Task: estimate the DFT-PBEsol result for CoRuCu (P3m1).
Answer: computed bandgap 0.00 eV